DFT results

Q: What does r2SCAN meta-GGA give for the (110) surface plane of Ti₃VN₄ in Pm3̄m (outermost layer TiVN₂, subsurface Ti₂N₂)?
A: The work function is 3.28 eV.

Q: What does r²SCAN with HSE06 band edges give for Zr incorporated on the Y sublattice in yttrium oxytelluride in I4/mmm (in the growth that favours it most) (remark: further charges may be stable)?
A: The formation energy with Fermi level at valence band top (charge +1) is -1.11 eV, the formation energy with Fermi level at valence band top (charge 0) is 0.26 eV and the formation energy with Fermi level at valence band top (charge -1) is 2.32 eV.

Task: estimate the CCSD(T) embedded in RPA+ result for V(H) migration in rocksalt potassium hydride (+1 charge state).
Answer: migration barrier (one hop, over the shortest distance, 4.00 Å) 0.46 eV

Task: estimate the HSE06 hybrid DFT result for Al on Hf's site next to Ta on Hf's site in HfO2 in Pca21.
Answer: binding energy (positive if they attract) (Al_Hf(0) + Ta_Hf(+1) → Al_Hf–Ta_Hf(+1)) 0.26 eV, binding energy (positive if they attract) (Al_Hf(-1) + Ta_Hf(+1) → Al_Hf–Ta_Hf(0)) 0.41 eV, binding energy (positive if they attract) (Al_Hf(-1) + Ta_Hf(0) → Al_Hf–Ta_Hf(-1)) 0.08 eV and binding energy (positive if they attract) (Al_Hf(-1) + Ta_Hf(-1) → Al_Hf–Ta_Hf(-2)) -0.10 eV